First-principles data

MACE-MPA-0 (machine-learned potential) run on AgCo in R-3m, at 6 GPa finished: mean atomic volume = 14.1 Å3/atom
LDA run on TiCu2Se2Te in Imm2, -1.5% biaxial strain in the (001) plane (remark: doubtful) finished: direction-averaged hole mass mh (harmonic mean) = 0.545 mₑ
rev-vdW-DF2 run on Al4Ga4Te3SeS4 in P3m1, -1.5% uniaxial strain along [11-20] finished: strain energy = 1.473 meV/atom, uniaxial tensile stress (negative in compression) = -1.203 GPa
PET-OMAD-S (machine-learned potential) run on TiHfSb in P-62m (remark: without LO-TO splitting) finished: ω_max(Γ) = 289 cm-1
TASK run on SnBa4Ge3O12 in P1 finished: calculated bandgap = 4.62 eV
rMS-RPBEl run on C2H12Ga2N2 in P21/c, +2.25% shear strain between [001] and [010] finished: calculated direct band gap = 5.451 eV
PBEsol run on L12 Pd3V (remark: without LO-TO splitting) finished: ω_max(Γ) = 222 cm-1
PBEsol run on CuCo4Ta3 in Pmmm finished: density of states within about 0.2 eV of the Fermi energy = 1.065 states/eV per atom, spin polarization near EF = 0.09 %, maximum atom-resolved spin moment = 0.433 μB
HSE06 run on Ag3AuSb4Te4 in P1, Cm order finished: calculated bandgap = 0.00 eV
HSE06 run on AlGaInSb3 in Cm, -1.5% uniaxial strain along [001] finished: lattice parameter a = 14.74 Å, cell length b = 4.462 Å, c lattice constant = 6.192 Å, density = 5.181 g cm⁻³, avg. NN distance rNN = 2.683 Å, minimum first-shell coordination distance d_min of Sb = 2.655 Å
HSE06 run on Ni2CaGeSi in P4/nmm finished: frequency of the lowest Γ-point optical mode (negative values denote imaginary frequencies) = 87.32 cm-1
r²SCAN run on NbGdO4 in C2/c, +2% biaxial strain in the (001) plane finished: net magnetic moment μ = 1.17 μB/atom
PBEsol run on BiCaBa in P4/nmm, on the lattice of BaCaSb finished: density of states within about 0.2 eV of the Fermi energy = 1.664 states/eV per atom, c11 = 47.82 GPa, c12 = 26.12 GPa, c13 = 23.79 GPa, c33 = 64.29 GPa, c44 = -3.51 GPa
r²SCAN run on SnSTe in P2/m finished: density of states within about 0.2 eV of the Fermi energy = 0.151 states/eV per atom
r²SCAN run on TaTiO4 in C2/m finished: net magnetic moment μ = 0.17 μB/atom
rev-vdW-DF2 run on SnHf4S4Se6 in P3m1, +2% uniaxial strain along [1-100] finished: calculated bandgap = 0.24 eV
PBEsol run on CoIr3 in Imm2, spins up-up-down finished: net magnetic moment μ = 0.17 μB/atom
PET-OMat-S (machine-learned potential) run on Hg2Cd5Te7 in R3m (remark: without LO-TO splitting) finished: ω_max(Γ) = 145 cm-1
LDA run on fluorite-type In2Au, -1.5% biaxial strain in the (110) plane finished: density of states within about 0.2 eV of the Fermi energy = 0.333 states/eV per atom, ⟨vF⟩ = 11.47 10⁵ m/s, mean biaxial stress (tension positive) = -1.278 GPa
rVV10 run on Mo3VS8 in P63/mmc finished: mean atomic volume = 18.3 Å3/atom
WC run on RbSbV2O6 in I-42m (remark: doubtful: it includes the strain energy of another functional's geometry) finished: E_f = -1.90 eV per atom
PET-OMAD-S (machine-learned potential) run on Ca3PdGa3Ge2 in P-62m finished: GH = 46.40 GPa, aggregate Young's modulus Y (VRH) = 112.6 GPa, c11 = 114.2 GPa, c12 = 34.51 GPa, c13 = 41.82 GPa, c33 = 126.2 GPa
MACE-MPA-0 (machine-learned potential) run on V4C2SnPb in P-6m2 finished: GH = 50.80 GPa, aggregate Young's modulus Y (VRH) = 133.9 GPa, c11 = 245.5 GPa, c12 = 97.33 GPa, c13 = 63.55 GPa, c33 = 184.7 GPa
rVV10 run on CIN in Pmmn finished: electron effective mass = 1.49 mₑ
OFR2 run on In3Ga2N5 in I4/mmm finished: calculated bandgap = 0.00 eV
HSE06 run on α-PbF2 finished: calculated direct band gap = 5.869 eV [observed: PbF2 (cubic, Fm-3m): band gap 5.0 eV]
GLLB-SC run on PtSrF6 in Fm-3m (remark: doubtful) finished: direction-averaged hole mass mh (harmonic mean) = 5.491 mₑ
r²SCAN-L run on NaBrF in I4/mmm finished: direction-averaged hole mass mh (harmonic mean) = 1.226 mₑ
SCAN run on antifluorite Mg2Ge, +2% biaxial strain in the (111) plane finished: strain energy = 6.326 meV/atom, mean biaxial stress (tension positive) = 2.426 GPa
r²SCAN run on GaLiPdPt in P4mm finished: E_f = -0.65 eV per atom
r²SCAN+rVV10 run on AlBNP in C2/m finished: average distance from the Al site to its 2 nearest neighbors = 1.876 Å
EAM (force field) run on Cu3Ag3Co2 in Amm2 (remark: without LO-TO splitting) finished: ω_max(Γ) = 246 cm-1